Calculated properties

| Crystal | Case | Functional | Remark | Adsorption energy before reaction (negative if bound) [eV] | Reaction energy (from the separated reactants to the product) [eV] |
|---|---|---|---|---|---|
| Si(001)-(2×1):H surface, apart from the reacting sites | reaction SiH4(g) → SiH3* + H* (dissociative adsorption) at the two atoms of one dimer (bare Si and bare Si), A = 2.36 nm² per surface cell | HSE06-D3(BJ)//r2SCAN+rVV10 with a CCSD(T) cluster correction | not checked against measurements | -0.24 | -2.33 |